Simulation summary

HfWO5 (space group C2/m), Cm order with 86% unlike pairs by DFT-r2SCAN => ρ_calc 7.451 g/cm^3, mean nearest-neighbour distance 1.890 Å, unit cell dimension a 7.721 Å, unit cell dimension b 7.770 Å, unit cell dimension c 6.857 Å, cell angle beta (conventional cell) 106.6 degrees